| Formula | Symmetry | Functional | Result |
|---|---|---|---|
| AuSc₁₅Ge₈Se₃₂ | C2/m | r²SCANh | density 4.61 g/cm^3; energy relative to the most stable decomposition products 109 meV/atom |
| Ga2SbSe | P-3m1 | optB88-vdW | density 5.04 g/cm^3; energy relative to the most stable decomposition products 96 meV/atom; Fermi-level density of states 0.08 per eV per atom |